Compound  System  Method  Remark  Bader atomic charge q(N) in the electronic ground state [e]  Q_Bader of N (final state, incl. core-hole charge) [e]
(0001)-oriented β-Si₃N₄ with surface concentrations of 6.0 × 10¹⁴ NH₂/cm² and 6.0 × 10¹⁴ NH/cm²  surface N atom (bonded to 2 H, and to Si of the adsorbate; accepting an H bond from N, donating an H bond to N; 1.0 Å above the adsorbate-free surface's top heavy atom) beside reacted SiF2 (turned into F2H2NSi (with NH2 from the slab, on Si)), coverage 0.67 per nm²  r2SCAN on r2SCAN+rVV10 geometries  other products may be lower  -1.67  -1.42